Calculated properties

Compound, Theory, Result
Cd in Al12Ga24N36, "HSE06 multiphonon capture (equal parabolas, linear coupling) plus radiative capture", base-10 logarithm of the hole capture coefficient -7.63 cm³/s
Ca point defect in the Al9Ga27N36 host, "HSE06 multiphonon capture (equal parabolas, linear coupling) plus radiative capture", base-10 logarithm of the hole capture coefficient -6.08 cm³/s
Al4Ga32N36:(Sr–O), "HSE06 multiphonon capture (equal parabolas, linear coupling) plus radiative capture", base-10 logarithm of the hole capture coefficient -6.61 cm³/s
Al12Ga24N36:(C–Si), "HSE06 multiphonon capture (equal parabolas, linear coupling) plus radiative capture", base-10 logarithm of the hole capture coefficient -6.31 cm³/s
Zn point defect in the GaN host, VASP (HSE06 on PBE+U geometries), base-10 logarithm of the hole capture coefficient -5.42 cm³/s; radiative capture coefficient for electrons 0.838 10⁻¹³ cm³/s
Ca point defect in the Ga31In5N36 host, "HSE06 multiphonon capture (equal parabolas, linear coupling) plus radiative capture", base-10 logarithm of the hole capture coefficient -5.27 cm³/s
Zn point defect in the Al14Ga22N36 host, "HSE06 multiphonon capture (equal parabolas, linear coupling) plus radiative capture", base-10 logarithm of the hole capture coefficient -5.58 cm³/s